According to r²SCAN, YScPtAu (P4mm) has a Bader volume averaged over Y sites of 15.0 Å³, a Bader volume averaged over Sc sites of 10.6 Å³, a Bader volume averaged over Pt sites of 27.5 Å³ and a Bader volume averaged over Au sites of 28.0 Å³.
According to HSE06, lutetium yttrium oxide (Lu3Y13O24) (#5) has a calculated E_g (direct) of 5.62 eV, a calculated SOC-corrected band gap of 5.57 eV and a calculated smallest direct gap including spin–orbit coupling (SOC) of 5.61 eV.
According to HSE06, strontium magnesium tungsten nitride (Sr2MgWN4) (#59) has a calculated band gap E_g of 2.69 eV.
At the r2SCAN+rVV10 level, C22H12S2 (#1) shows a ΔE(VB1–VB2) of 0.12 eV.
At the r²SCAN level, ZrTi2Al3 intermetallic (#65) shows an orbital-resolved DOS at E_F for Zr 4d (eV⁻¹ per Zr atom) of 0.62, an orbital-resolved DOS at E_F for Ti 3d (eV⁻¹ per Ti atom) of 0.77 and an orbital-resolved DOS at E_F for Al 3p (eV⁻¹ per Al atom) of 0.16.
According to r²SCAN, Y8GaAl2 (C2/m) has an average Bader charge of Y of 0.98 e, an average Bader charge of Ga of -2.70 e and an average Bader charge of Al of -2.58 e.
When CsH2PO4 (monoclinic, P21/m) is measured, the density is 3.2 g/cm³. According to r²SCAN, CDP (#4) has an energy above the ground-state hull of 0.0 meV atom⁻¹, a cohesive energy (E_coh) of 4.48 eV per atom and a crystal density of 3.25 g/cc.
At the r²SCAN level, sodium dysprosium holmium sulfide (Na2DyHoS4) (#10) shows a cell volume per atom of 22.4 A^3/atom.